- orthorhombic cesium lead bromide (010) covered by praseodymium oxyiodide (001): r²SCAN+rVV10 work of separation 0.236 J/m², shortest distance across 3.49 Å, interface dipole -0.432 eV
- aluminum nitride (10-10) covered by gold(111): r²SCAN+rVV10 (remark: this method failed a lab check: work of separation) work of separation 1.86 J/m²
- Fm-3m NaI(110) on F-43m Li2AgSb(110), fit 3: r²SCAN+rVV10 work of separation 0.691 J/m², shortest distance across 2.90 Å, interface dipole -1.27 eV
- titanium nitride (100) covered by nickel arsenide (10-10): r²SCAN+rVV10 work of separation 1.27 J/m², shortest distance across 2.60 Å, contact potential 2.27 eV
- Sr4As2O(110) covered by magnesium fluoride (110): r²SCAN+rVV10 work of separation 0.704 J/m², shortest distance across 2.37 Å, interface dipole 2.09 eV
- hexagonal zinc sulfide (0001)A [4H polytype] covered by molybdenum(111): r²SCAN+rVV10 (remark: this method failed a lab check: work of separation) work of separation 2.07 J/m²
- Fm-3m LiF(100) on Fm-3m Li2O(111): r²SCAN+rVV10 work of separation 0.527 J/m², shortest distance across 1.96 Å, interface dipole 0.265 eV
- cadmium telluride (100) covered by Ba2PCl(10-14): r²SCAN+rVV10 work of separation 0.830 J/m², shortest distance across 2.55 Å, interface dipole -2.06 eV
- barium stannate (100) covered by palladium ditelluride (0001): r²SCAN+rVV10 (remark: this method failed a lab check: work of separation) work of separation 0.541 J/m²
- zirconium trisulfide (001) covered by Ba2ZrS4(001): r²SCAN+rVV10 work of separation 0.325 J/m², shortest distance across 3.44 Å, interface dipole -0.285 eV
- Fm-3m AgBr(100) on F-43m CdS(100): r²SCAN+rVV10 work of separation 0.842 J/m², shortest distance across 2.61 Å, interface dipole -0.00754 eV
- MgO2H2(0001) covered by copper(111): r²SCAN+rVV10 (remark: this method failed a lab check: work of separation) work of separation 0.434 J/m²